DFT results

## bare Mo(110) versus methylated amorphous SiO2 (a model of SiOCH), with 2.8 Si-CH3 and 1.4 OH per nm², initial uptake of MoO2Cl2 after the inhibitor (dimethylamino)trimethylsilane (100 Pa; a full layer wherever it stays), precursor at 10 Pa
transition-state theory on optB88-vdW//r2SCAN+rVV10 (no better than guessing on published processes) results
remark: r2SCAN+rVV10 missed its lab check on sticking probabilities; first steps on ideal surfaces, not a film's selectivity; one patch of a glass that a learned potential made; the slab may have a lower form; this approach missed its lab check on selectivity; uptake on Mo(110) may be too high
base-10 logarithm of the uptake rate on Mo(110) relative to SiOCH at 250 °C: 8.8
base-10 logarithm of the uptake rate on Mo(110) relative to SiOCH at 400 °C: 7.7
base-10 logarithm of the uptake rate on Mo(110) relative to SiOCH at 550 °C: 7.0